DFT results

H interstitial in amorphous In-Sn-Zn-O (In:Sn:Zn = 4:1:1), number of atoms: 150, sample index: 2 | HSE06 (remark: a learned potential made the glass; the activation energy is too high, to judge by measurements on In-Ga-Zn oxides) | long-range migration barrier from the lowest-energy site, charge state +1 1.18 eV
interstitial hydrogen in amorphous indium tungsten oxide (In:W = 5:1), number of atoms: 165, sample index: 1 | HSE06 (relaxed in HSE06) (remark: a learned potential made the glass; the activation energy is too high, to judge by measurements on In-Ga-Zn oxides) | long-range migration barrier from the lowest-energy site, charge state +1 1.40 eV
hydrogen interstitial in a-SnO$_{2}$, number of atoms: 156, sample index: 5 | HISS (remark: a learned potential made the glass; the activation energy is too high, to judge by measurements on In-Ga-Zn oxides) | long-range migration barrier from the lowest-energy site, charge state +1 1.23 eV